DFT results

At the r2SCAN+U level, Co3 Fe1 Li4 O16 P4 (Pm, #6) shows a net spin moment of 0.04 Bohr magnetons per atom.

At the r2SCAN+U level, O4 Sn1 V1 (Cmmm, #65) shows a net spin moment of 0.17 Bohr magnetons per atom.